Computed values

Formula, Case, Theory, Remark, Long-range migration barrier from the deepest site (charge +1) [eV]
H interstitial in amorphous In-Si-O (In:Si = 5:1), "155-atom supercell, sample 1", HISS, "a learned potential made the glass; the activation energy is too high, to judge by measurements on In-Ga-Zn oxides", 1.34